Computed values

LAK gives an In(Ag) center in B11 TiAg (6.25% In) a mean density of states in a window of roughly ±0.4 eV centred on EF of 0.473 states/eV per atom.
PBE predicts that Co5Cu (No. 8) has a mean density of states in a window of roughly ±0.4 eV centred on EF of 1.017 states/eV per atom, a spin polarisation near the Fermi level of -66.17 % and a highest spin magnetic moment among all atomic sites of 1.642 μ_B.
PBE predicts that Hf5TiN6 (P-3m1) has a mean density of states in a window of roughly ±0.4 eV centred on EF of 0.322 states/eV per atom, a Hill-averaged shear modulus GH of 159.5 GPa, an isotropic Young's modulus in the Voigt–Reuss–Hill (VRH) scheme of 397.3 GPa, a stiffness matrix element C11 of 458.9 GPa, a stiffness matrix element C12 of 141.3 GPa and a stiffness matrix element C13 of 179.4 GPa.
MS2 predicts that a Co(Fe) center in frohbergite (FeTe2) (25% Co) (remark: doubtful) has a mean density of states in a window of roughly ±0.4 eV centred on EF of 0.400 states/eV per atom.
LDA predicts that HfNbSnS6 (No. 156) has a mean density of states in a window of roughly ±0.4 eV centred on EF of 0.258 states/eV per atom.
rSCAN gives B substituting for C in Ti2C (Fd-3m) (25% B) a mean density of states in a window of roughly ±0.4 eV centred on EF of 0.569 states/eV per atom.
PBEsol gives a Fe(Cu) center in S phase (MgCuAl2) (1 in 8) a mean density of states in a window of roughly ±0.4 eV centred on EF of 0.362 states/eV per atom.
r²SCAN predicts that HfCoNiSi2 (No. 12) has a mean density of states in a window of roughly ±0.4 eV centred on EF of 0.590 states/eV per atom.